Calculated properties

## Sr4Ag4AsPBi2 (P3m1), superlattice with a 1 + 1 repeat
PET-MAD-S 1.6 (machine-learned potential) results
compression modulus: 44 GPa

## MgZnC (P4/mmm), superlattice with a 4 + 4 repeat
HSE06 results
optical transition energy (median): 5.378 eV

## MgCdTe2 (C2/m)
r²SCAN results
mean atomic volume: 27.3 A^3/atom

## Ca2ZnCdP2 (P2/m), superlattice with a 2 + 2 repeat
PET-OMat-S (machine-learned potential) results
formation energy: -0.72 eV atom⁻¹

## MgMnSe2 (P4/nmm), superlattice with a 2 + 2 repeat
PBEsol results
remark: not the ground state
formation energy: -0.74 eV atom⁻¹

## In2SeS, sheet, two layers, parallel, S over a hollow
HSE06@PBE results
remark: doubtful
EA: 4.20 eV

## Ti2Al2N (R-3m)
r²SCAN results
average DOS within approximately ±0.4 eV of the Fermi level: 0.498 states/eV per atom

## Ti2Au (I4/mmm)
r²SCAN results
formation energy: -0.38 eV atom⁻¹

## D019 Ti3Sn (P63/mmc)
HSE06 results
remark: doubtful: it includes the strain energy of another functional's geometry
formation energy: -0.31 eV atom⁻¹

## Y3AsTe2 (P-3m1)
LDA results
remark: doubtful: it includes the strain energy of another functional's geometry
formation energy: -1.55 eV atom⁻¹

## MnCo2 (Fd-3m)
AM05 results
total magnetic moment per atom: 2.28 Bohr magnetons per atom

## VPt4 (I4/m)
MS2 results
remark: doubtful: it includes the strain energy of another functional's geometry
formation energy: -0.39 eV atom⁻¹

## Tm2PdPtSb2 (P-4m2), 1 + 1 superlattice
MACE-MPA-0 (machine-learned potential) results
formation energy: -1.16 eV atom⁻¹

## Li2SiS3 (Cc)
TASK results
remark: doubtful
effective mass of electrons: 0.51 m0

## Zr8Cu2AsP (P4/m), superlattice with a 2 + 2 repeat
PET-OMat-S (machine-learned potential) results
formation energy: -0.52 eV atom⁻¹

## ZnHgAs2P2 (R3m), superlattice with a 2 + 2 repeat
WC results
remark: doubtful: it includes the strain energy of another functional's geometry
formation energy: 0.18 eV atom⁻¹

## Cd3Hg3S4Se2 (P1), superlattice with a 2 + 2 repeat
r²SCAN results
onset energy of strong light absorption (abs. coeff. 10/μm): 2.104 eV
reflectance at 589 nm: 23.86 %
real refractive index (589 nm): 2.821
k (589 nm): 0.469
real refractive index (193 nm): 1.934
k (193 nm): 1.609

## Mo2IrCo (I4/mmm)
PBEsol results
calculated E_gap: 0.00 eV

## LaLuO3 (P2/m), superlattice with a 1 + 1 repeat
PBEsol results
compression modulus: 133 GPa

## FeCoPt2Ni2 (P-6m2), superlattice with a 1 + 1 repeat
WC results
remark: doubtful: it includes the strain energy of another functional's geometry
formation energy: -0.05 eV atom⁻¹

## Ge2AsP (Aem2), 4 + 4 superlattice
LDA results
average DOS within approximately ±0.4 eV of the Fermi level: 0.264 states/eV per atom

## WO2 (Pnma)
r²SCAN results
ρ: 10.07 g/cm³
⟨d_NN⟩: 1.976 angstrom
lattice constant a: 10.08 angstrom
unit-cell edge length b: 2.689 angstrom
cell length c: 5.251 angstrom
mean nearest-neighbour (NN) distance of tungsten for a coordination number of 6: 2.030 angstrom
measured: WO2 (P21/c): density = 11.05 g/cm³

## Pb2Sb2O4ICl (Amm2)
PBEsol results
effective mass of electrons: 0.32 m0

## SnAt2, isolated sheet, bilayer, one layer rotated by 180°, At directly above At
LDA+SOC results
EA: 4.21 eV